{"formula": "the aqueous equilibrium [Pb(H2O)6]²⁺ + Cl⁻ ⇌ [PbCl(H2O)3]⁺ + 3 H2O", "xc": "r2SCAN-D4/SMD//B3LYP-D4 with no outer waters", "remark": "the same calculation in ωB97M-V/SMD missed its lab check; the method's mean absolute error on like measurements is 8.8 log units", "log K for binding at 25 °C": 10.5}
{"formula": "reaction [La(H2O)9]³⁺ + C6H4O2²⁻ ⇌ [La(C6H4O2)(H2O)7]⁺ + 2 H2O in aqueous solution", "case": "ligand, in any protonation state: catecholate", "xc": "LC-ωPBE-D3(BJ)/SMD//B3LYP-D4 with no outer waters", "remark": "the same calculation in ωB97M-V/SMD missed its lab check; the method's mean absolute error on like measurements is 8.8 log units", "log K for binding at 25 °C": 20.5}
{"formula": "reaction [Sr(H2O)9]²⁺ + H2PO4⁻ ⇌ [Sr(H2PO4)(H2O)7]⁺ + 2 H2O in aqueous solution", "case": "ligand, in any protonation state: phosphate", "xc": "ωB97M-V/SMD//B3LYP-D4 with no outer waters", "remark": "this method missed its lab check; the method's mean absolute error on like measurements is 8.1 log units", "log K for binding at 25 °C": 2.8, "standard-state reaction Gibbs free energy (25 °C) [kJ mol⁻¹]": -15.9}
{"formula": "stepwise complex formation reaction [Pd(H2O)4]²⁺ + Cl⁻ ⇌ [PdCl(H2O)3]⁺ + H2O in aqueous medium", "xc": "DLPNO-CCSD(T)/CBS//B3LYP-D4 plus ωB97M-V/SMD solvation with no outer waters", "remark": "the same calculation in ωB97M-V/SMD missed its lab check; the method's mean absolute error on like measurements is 9.5 log units", "log K for binding at 25 °C": 19.5}
{"formula": "ligand exchange reaction [Ce(H2O)8]³⁺ + C2H4NO2⁻ → [Ce(C2H4NO2)(H2O)7]²⁺ + H2O in water", "case": "ligand, in any protonation state: glycinate", "xc": "PBE0-D3(BJ)/SMD//B3LYP-D4 with 12 explicit outer waters", "remark": "the same calculation in ωB97M-V/SMD missed its lab check; the method's mean absolute error on like measurements is 2.2 log units", "log K for binding at 25 °C": 3.9}
{"formula": "complexation equilibrium [Sr(H2O)9]²⁺ + NO3⁻ ⇌ [Sr(NO3)(H2O)8]⁺ + H2O in water", "case": "ligand, in any protonation state: nitrate", "xc": "LC-ωPBE-D3(BJ)/SMD//B3LYP-D4 with no outer waters", "remark": "the same calculation in ωB97M-V/SMD missed its lab check; the method's mean absolute error on like measurements is 8.8 log units", "log K for binding at 25 °C": -0.7}
{"formula": "the aqueous equilibrium [Ir(NH3)5(H2O)]³⁺ + NH3 ⇌ [Ir(NH3)6]³⁺ + H2O", "xc": "PBE0-D3(BJ)/SMD//B3LYP-D4 with 12 explicit outer waters", "remark": "the same calculation in ωB97M-V/SMD missed its lab check; the method's mean absolute error on like measurements is 2.2 log units", "log K for binding at 25 °C": 8.0}
{"formula": "ligand exchange [Cd(H2O)7]²⁺ + C2O4²⁻ ⇄ [Cd(C2O4)(H2O)4]⁰ + 3 H2O in aqueous medium", "case": "ligand, in any protonation state: oxalate", "xc": "ωB97M-V/C-PCM//B3LYP-D4 with no outer waters", "remark": "the same calculation in ωB97M-V/SMD missed its lab check", "log K for binding at 25 °C": 17.4}
{"formula": "the aqueous equilibrium [Ce(H2O)8]³⁺ + F⁻ ⇌ [CeF(H2O)7]²⁺ + H2O", "xc": "PBE0-D3(BJ)/SMD//B3LYP-D4 with no outer waters", "remark": "the same calculation in ωB97M-V/SMD missed its lab check; the method's mean absolute error on like measurements is 8.8 log units", "log K for binding at 25 °C": 18.5}
{"formula": "solution equilibrium Br^- + [Au(H2O)4]^3+ <=> [AuBr(H2O)3]^2+ + H2O with water as the solvent", "xc": "r2SCAN-D4/SMD//B3LYP-D4 with no outer waters", "remark": "the same calculation in ωB97M-V/SMD missed its lab check; the method's mean absolute error on like measurements is 8.8 log units", "log K for binding at 25 °C": 27.5}
{"formula": "reaction [Co(C2O4)(H2O)4] + C2O4²⁻ ⇌ [Co(C2O4)2(H2O)2]²⁻ + 2 H2O in aqueous solution", "case": "ligand, in any protonation state: oxalate", "xc": "LC-ωPBE-D3(BJ)/SMD//B3LYP-D4 with no outer waters", "remark": "the same calculation in ωB97M-V/SMD missed its lab check; the method's mean absolute error on like measurements is 8.8 log units", "log K for binding at 25 °C": 10.1}
{"formula": "complexation equilibrium [Ru(H2O)6]²⁺ + C2H2N3⁻ ⇌ [Ru(C2H2N3)(H2O)5]⁺ + H2O in water", "case": "ligand, in any protonation state: 1,2,4-triazole", "xc": "LC-ωPBE-D3(BJ)/SMD//B3LYP-D4 with no outer waters", "remark": "the same calculation in ωB97M-V/SMD missed its lab check; the method's mean absolute error on like measurements is 8.8 log units", "log K for binding at 25 °C": 17.3}
{"formula": "complexation equilibrium [Zn(H2O)6]²⁺ + C3H5O3⁻ ⇌ [Zn(C3H5O3)(H2O)5]⁺ + H2O in water", "case": "ligand, in any protonation state: L-lactate", "xc": "PBE0-D3(BJ)/SMD//B3LYP-D4 with no outer waters", "remark": "the same calculation in ωB97M-V/SMD missed its lab check; the method's mean absolute error on like measurements is 8.8 log units", "log K for binding at 25 °C": 5.4}
{"formula": "the aqueous equilibrium [Mn(H2O)6]²⁺ + C2H3N3 ⇌ [Mn(C2H3N3)(H2O)5]²⁺ + H2O", "case": "ligand, in any protonation state: 1,2,4-triazole", "xc": "PBE0-D3(BJ)/SMD//B3LYP-D4 with no outer waters", "remark": "the same calculation in ωB97M-V/SMD missed its lab check; the method's mean absolute error on like measurements is 8.8 log units", "log K for binding at 25 °C": 0.4}
{"formula": "the aqueous equilibrium [Sn(H2O)5]²⁺ + C2H7NO ⇌ [Sn(C2H8NO)(OH)(H2O)3]²⁺ + H2O", "case": "ligand, in any protonation state: ethanolamine", "xc": "DLPNO-CCSD(T)/CBS//B3LYP-D4 plus ωB97M-V/SMD solvation with no outer waters", "remark": "the same calculation in ωB97M-V/SMD missed its lab check; the method's mean absolute error on like measurements is 9.5 log units", "log K for binding at 25 °C": 8.6}
{"formula": "the aqueous equilibrium [Ru(C2H3O2)(H2O)5]²⁺ + C2H3O2⁻ ⇌ [Ru(C2H3O2)2(H2O)4]⁺ + H2O", "case": "ligand, in any protonation state: acetate", "xc": "ωB97M-V/C-PCM//B3LYP-D4 with no outer waters", "remark": "the same calculation in ωB97M-V/SMD missed its lab check", "log K for binding at 25 °C": 20.4}
{"formula": "reaction [Cu(H2O)6]²⁺ + C3H3N2⁻ ⇌ [Cu(C3H4N2)(OH)(H2O)3]⁺ + 2 H2O in aqueous solution", "case": "ligand, in any protonation state: pyrazole", "xc": "ωB97M-V/SMD//B3LYP-D4 with 12 explicit outer waters", "remark": "this method missed its lab check; the method's mean absolute error on like measurements is 1.8 log units", "log K for binding at 25 °C": 12.8, "standard-state reaction Gibbs free energy (25 °C) [kJ mol⁻¹]": -73.1}
{"formula": "aqueous equilibrium [FeCl4]⁻ + Cl⁻ + H2O ⇌ [FeCl5(H2O)]²⁻", "xc": "r2SCAN-D4/SMD//B3LYP-D4 with 12 explicit outer waters", "remark": "the same calculation in ωB97M-V/SMD missed its lab check; the method's mean absolute error on like measurements is 1.9 log units", "log K for binding at 25 °C": -6.1}
{"formula": "ligand exchange reaction [Ga(H2O)6]³⁺ + CH3O3S⁻ → [Ga(CH3O3S)(H2O)5]²⁺ + H2O in water", "case": "ligand, in any protonation state: methanesulfonate", "xc": "LC-ωPBE-D3(BJ)/SMD//B3LYP-D4 with no outer waters", "remark": "the same calculation in ωB97M-V/SMD missed its lab check; the method's mean absolute error on like measurements is 8.8 log units", "log K for binding at 25 °C": 5.0}
{"formula": "formation of [AgI(H2O)] from [Ag(H2O)5]⁺ and I⁻ in aqueous solution with release of 4 H2O", "xc": "LC-ωPBE-D3(BJ)/SMD//B3LYP-D4 with no outer waters", "remark": "the same calculation in ωB97M-V/SMD missed its lab check; the method's mean absolute error on like measurements is 8.8 log units; a structure keeps a stray imaginary mode", "log K for binding at 25 °C": 15.4}
{"formula": "the aqueous equilibrium [In(H3SiO4)(H2O)5]²⁺ + H3SiO4⁻ ⇌ [In(H3SiO4)2(H2O)4]⁺ + H2O", "case": "ligand, in any protonation state: silicate", "xc": "ωB97M-V/SMD//B3LYP-D4 with no outer waters", "remark": "this method missed its lab check; the method's mean absolute error on like measurements is 8.1 log units", "log K for binding at 25 °C": 14.5, "standard-state reaction Gibbs free energy (25 °C) [kJ mol⁻¹]": -82.8}
{"formula": "aqueous ligand substitution [Fe(C2H9N2)(OH)(H2O)4]³⁺ + C2H8N2 → [Fe(C2H8N2)2(H2O)2]³⁺ + 3 H2O", "case": "ligand, in any protonation state: ethylenediamine", "xc": "LC-ωPBE-D3(BJ)/SMD//B3LYP-D4 with no outer waters", "remark": "the same calculation in ωB97M-V/SMD missed its lab check; the method's mean absolute error on like measurements is 8.8 log units", "log K for binding at 25 °C": 16.4}
{"formula": "the aqueous equilibrium [In(H2O)6]³⁺ + H2PO2⁻ ⇌ [In(H2PO2)(H2O)5]²⁺ + H2O", "case": "ligand, in any protonation state: hypophosphite", "xc": "DLPNO-CCSD(T)/CBS//B3LYP-D4 plus ωB97M-V/SMD solvation with no outer waters", "remark": "the same calculation in ωB97M-V/SMD missed its lab check; the method's mean absolute error on like measurements is 9.5 log units", "log K for binding at 25 °C": 12.4}
{"formula": "formation of [Cu(H3SiO4)2(H2O)4] from [Cu(H3SiO4)(H2O)5]⁺ and H3SiO4⁻ in aqueous solution with loss of H2O", "case": "ligand, in any protonation state: silicate", "xc": "ωB97M-V/SMD//B3LYP-D4 with no outer waters", "remark": "this method missed its lab check; the method's mean absolute error on like measurements is 8.1 log units", "log K for binding at 25 °C": 8.8, "standard-state reaction Gibbs free energy (25 °C) [kJ mol⁻¹]": -50.0}